DFT results

- Cu2ZnGeTe2Se2 in Fmm2: PET-MAD-S 1.6 (machine-learned potential) bulk elastic modulus 57 GPa
- YSc6GaN8 in Pmm2, neutral N interstitial (N_i), 32-atom cell: DFT (r2SCAN) largest atomic shift in the host crystal 0.447 Å
- Ga6PAs5 in Cm: DFT (r2SCAN) volume per atom 22.3 Å³ per atom
- MoSn5 in I4/mcm: DFT (PBEsol) density of states within about 0.4 eV of the Fermi energy 0.278 states/eV per atom, G_VRH 48.10 GPa, Young's modulus (Voigt–Reuss–Hill average) 121.0 GPa, elastic stiffness constant C11 147.2 GPa, elastic stiffness constant C12 39.03 GPa, elastic stiffness constant C13 49.20 GPa